Calculated properties

Compound  Space group  System  Functional  Mean outward NN displacement Δr around the defect [Å]  Largest atomic shift in the host crystal [Å]
tetragonal pentatitanium trisilicide (Ti₅Si₃)  I4/mcm, No. 140  neutral titanium vacancy (14-fold site), 32-atom supercell  r²SCAN  0.001  0.142
tetragonal Sr₅Cu₂O₈  I4/mmm, No. 139  neutral strontium vacancy (site 2 of 2), 45-atom supercell  r²SCAN  0.107  0.627
trigonal TaReSi  P31m, No. 157  neutral silicon vacancy (9-fold site), 27-atom supercell  r²SCAN  -0.073  0.129
tetragonal GdPt₂Ge₂  P4/nmm, No. 129  neutral platinum vacancy (4-fold site), 30-atom supercell  GGA-PBEsol  -0.215  0.218